Calculated properties

| Crystal | Symmetry | Case | Functional | Remark | Result |
|---|---|---|---|---|---|
| Si | Fd-3m | interstitial N at the Lomer edge dislocation, Burgers vector 1/2⟨110⟩, line along ⟨110⟩, glide plane (001), core structure: 5/7 ring, one defect per 15.4 Å of line | r2SCAN meta-GGA | the crystal between the cell's cores is strongly sheared | distance between nitrogen and its closest atom in the bulk, charge 0 1.72 Å; Löwdin charge of N in the bulk, charge state 0 -0.94 e; Hirshfeld moment on the N atom in the bulk crystal (q = 0) 0.04 μB; relaxation volume in the bulk, charge state 0 4.6 Å^3 |
| W | Im-3m | N interstitial at the 1/2⟨111⟩ edge dislocation, Burgers vector 1/2⟨111⟩, line along ⟨112⟩, glide plane (110), one defect per 7.7 Å of line | DFT (PBEsol) | - | nearest-neighbor distance of N in the bulk 1.93 Å; Lowdin charge of N, bulk -0.62 e |